Calculated properties

diffusion Monte Carlo on cohesion (with LDA's fixed nodes) run on CaSeO4 (space group No. 62) finished: DMC cohesive energy = 4.36 eV/atom
r2SCAN meta-GGA run on YScSi2O7 (space group C2) finished: theoretical density = 3.75 g/cm3, formation energy with respect to competing phases = -1 meV/atom, cohesive energy per atom = 6.87 eV/atom
HSE06 hybrid DFT run on Na4BaSb2 (space group R-3m) finished: HSE06 bulk modulus = 24.1 GPa, shear modulus calculated with the HSE06 hybrid functional = 16 GPa, E (HSE06) = 40 GPa
r2SCAN meta-GGA run on AgInSiS4 (space group No. 82) finished: theoretical minimum direct energy gap = 2.57 eV
HSE06 hybrid DFT run on Li3Ca2SbO6 (space group No. 12) finished: theoretical energy band gap = 5.03 eV
r²SCAN+U run on SrNiF4 (strontium nickel fluoride) (space group No. 36) finished: energy of the lowest non-altermagnetic order relative to the lowest altermagnetic order = -23.8 meV per magnetic atom
r2SCAN meta-GGA run on W-Co compound WCo7 (space group No. 187) finished: volume = 11.1 Å³ per atom
r2SCAN meta-GGA run on Cu8Ag (space group I4/mmm) finished: magnetization M = 0.00 μ_B/atom
r2SCAN meta-GGA run on TaBeB (tantalum beryllium boride) (space group No. 187) finished: theoretical density = 11.26 g/cm3, formation energy with respect to competing phases = -82 meV/atom, cohesive energy per atom = 6.71 eV/atom, DOS at the Fermi level = 0.06 per eV per atom
r2SCAN meta-GGA run on LiAlTiO4 (lithium aluminum titanium oxide) (space group No. 95), (001) face finished: IP = 6.44 eV
r2SCAN meta-GGA run on Ag2MgGeS4 (space group No. 111), (101) face finished: γ_surf = 0.45 J/m^2
r2SCAN meta-GGA run on Sc4AgAl3 (space group Pmmm), (001) surface finished: γ_surf = 1.21 J/m^2
the RPA on a second structure type (on r²SCAN's orbitals) run on AuGaO2 (gold gallium oxide) (space group No. 166) finished: RPA relative energy of the chalcopyrite phase = 329 meV/atom, absolute RPA energy difference relative to the chalcopyrite structure = 329 meV/atom
a test of r²SCAN+U's magnetic order (no splitting calculated) run on CuZnW2O8 (copper zinc tungsten oxide) (space group No. 1) (remark: not an altermagnet) finished: mean AM spin splitting at the HSE06 level = 0.000 eV
r²SCAN+D4 run on Sb2SiTe4 (space group No. 166) finished: shear modulus of elasticity = 23 GPa, Young's modulus E = 56 GPa
r2SCAN meta-GGA run on Fe-Co compound Fe7Co2 (space group No. 164) finished: volume = 11.5 Å³ per atom
DFT (PBEsol) run on SrCu2O2 (strontium copper oxide) (space group No. 141) finished: volume = 14.3 Å³ per atom
r2SCAN meta-GGA run on Cu4S3Br (space group No. 31), (120) face finished: γ_surf = 0.37 J/m^2
r2SCAN meta-GGA run on Hf-Mn-Ni compound Hf2Mn3Ni (space group No. 166) finished: E_f = -0.26 eV/atom
r2SCAN meta-GGA run on TiNb2C2 (titanium niobium carbide) (space group No. 166) finished: theoretical density = 6.83 g/cm3, cohesive energy per atom = 7.32 eV/atom, DOS at the Fermi level = 0.228 per eV per atom
r2SCAN meta-GGA run on BaCu4S4 (barium copper sulfide) (space group No. 87) finished: shear modulus of elasticity = 27 GPa, Young's modulus E = 72 GPa
the RPA on formation and cohesion (on r²SCAN's orbitals) run on CuInSnS4 thiospinel (space group No. 74) (remark: from white Sn) finished: E_f (RPA) = -0.62 eV/atom
r²SCAN+U run on NiP2O6 (space group No. 15) finished: E_f = -2.22 eV/atom
r²SCAN+U+rVV10 run on WO(PO4) (space group No. 4) finished: shear modulus of elasticity = 54 GPa, Young's modulus E = 126 GPa